DFT results

We ran r2SCAN+rVV10 on HfTiSe3 (space group Pnma) (spin polarisation off) and found that its average volume per atom is 21.3 A^3/atom.
When anti-Ruddlesden–Popper Ca4As2O (space group I4/mmm) is calculated with r2SCAN+rVV10, the average volume per atom is 22.4 A^3/atom.